In substituting for Mg in Ba2Mg3Zn (R-3m) (1 in 12) was studied in vdW-DF2 (remark: doubtful: it includes the strain energy of another functional's geometry), where its substitution energy equals -0.58 eV.

the (110) Sr2Ir surface (Fm-3m, No. 225) (10.1 Å thick) was studied in rev-vdW-DF2, where its density of states within about 0.2 eV of the Fermi level equals 0.961 states/eV per atom.

Cd5ZnS4TeSe (Pm) was studied in PET-OMat-S (machine-learned potential), where its bulk modulus equals 49 GPa.

Within DFT (LDA), the (11-20) SrAgCu2 surface (R3m, No. 160) (6.4 Å thick) (remark: doubtful: it includes the strain energy of another functional's geometry) is found to have a surface energy of 1.27 J/m2.

Within DFT (LDA), Au substituting for Cu in HfCu4Al (F-43m) (1 in 16) (remark: doubtful: it includes the strain energy of another functional's geometry) is found to have a substitution energy of -0.04 eV.

Within HSEsol, a sheet of SnSSe (C2/m) (1 layer) is found to have an electron affinity of 5.16 eV.

the (010) SrLaAgSe3 surface (P21/m, No. 11) (8.5 Å thick) was studied in DFT-PBEsol, where its surface energy equals 0.76 J/m2.

the (110) MnRh2Ga surface (Fm-3m, No. 225) (4.2 Å thick) was studied in r²SCAN+rVV10, where its calculated band gap equals 0.00 eV.

Within r²SCAN+D3(BJ), the (010) Sc6Cu5Zn surface (Cmmm, No. 65) (6.8 Å thick) is found to have a work function of 3.60 eV.

Sc2WBiO8 (Cmmm, No. 65) was studied in mBEEF, where its density of states within about 0.4 eV of the Fermi level equals 0.112 states/eV per atom.

Within HLE17, BeAg2SiTe4 (I-4) is found to have a hole mass (harmonic mean over directions) of 0.361 m_e and a median energy of the optical transitions of 4.562 eV.

the (001) CoCu2 surface (I4/mmm, No. 139) (22.0 Å thick) was studied in PET-OMat-S (machine-learned potential), where its surface energy equals 1.59 J/m2.

Within PBEsol+DMFT, TaVPd6 (P4/mmm, No. 123) is found to have a largest lasting moment of a d shell in the paramagnet of 2.706 μB and a largest instantaneous moment of a d shell of 2.994 μB.

A molybdenum atom occupying a vanadium lattice site in VW2GeSi5 (I4mm, No. 107) (1 in every 4 substituted) was studied in DFT-r2SCAN, where its lattice constant a equals 3.206 Å, its lattice constant c equals 23.61 Å, its mean distance from the doped site to its 10 nearest neighbours equals 2.628 Å and its change in volume per atom equals 0.453 %.

The (101) surface of Nb5In (P4/mmm) (9.6 Å film) was studied in DFT-HSE06, where its density of states within about 0.2 eV of the Fermi level equals 0.508 states/eV per atom.

LaYCrN4 (P21/m, No. 11) was studied in DFT-PBEsol, where its volume equals 14.0 Å³/atom.

Within DFT-r2SCAN, a boron atom occupying a silicon lattice site in BeSiSb2 (I-42d, No. 122) (1 in every 8 substituted) is found to have a lattice constant a of 5.761 Å, a lattice constant c of 11.60 Å, a mean distance from the doped site to its 4 nearest neighbours of 2.341 Å and a change in volume per atom of -2.584 %.

A chromium atom occupying a tin lattice site in Ruddlesden–Popper Ba3Sn2O7 (1 in every 4 substituted) was studied in DFT-r2SCAN, where its lattice constant a equals 4.105 Å, its lattice constant c equals 21.41 Å, its mean distance from the doped site to its 6 nearest neighbours equals 1.968 Å and its change in volume per atom equals -2.797 %.

A neutral gold-on-tin antisite in AgAu3Sn (C2/c, No. 15) (vs. pure elements, 30 atoms/cell) was studied in DFT-HSE06 (remark: doubtful: it includes the strain energy of another functional's geometry), where its formation energy equals -0.01 eV.

Au3SnBiSb (Cmcm, No. 63) was studied in DFT-r2SCAN, where its density equals 11.98 g/cm³, its mean distance to the nearest neighbour equals 2.839 Å, its lattice constant a equals 5.754 Å, its lattice constant b equals 17.41 Å, its lattice constant c equals 5.758 Å and its mean distance from Sb to its 6 nearest neighbours equals 2.869 Å.

A gallium atom occupying a mercury lattice site in ordered Cd0.75Hg0.25S (P-43m, No. 215) (1 in every 4 substituted) was studied in TPSS (remark: doubtful: it includes the strain energy of another functional's geometry), where its substitution energy equals -0.61 eV.

Within TASK, a neutral missing aluminum atom in Sc3InAl2N6 (P2/m, No. 10) (24-atom supercell) (remark: doubtful: the cell, or its vacuum, may be too small for this result) is found to have a calculated widest gap near the Fermi level of 1.694 eV and a calculated gap between filled and empty levels of 0.000 eV.

Ta2Nb2Pt5 (Immm, No. 71) was studied in DFT (LDA), where its density of states within about 0.4 eV of the Fermi level equals 0.916 states/eV per atom.

Ta2NbAg6 (R-3m, No. 166) was studied in PET-OMat-S (machine-learned potential), where its shear modulus (Hill average) equals 51.22 GPa, its Young's modulus (Hill average) equals 136.4 GPa, its highest zone-centre vibration of the computed cell equals 193.0 cm⁻¹, its energy of mixing from NbAg2 and TaAg2 in the P6/mmm structure equals -1.869 meV/atom, its Poisson's ratio (Hill average) equals 0.331 and its longitudinal speed of sound in a polycrystal equals 4.175 km/s.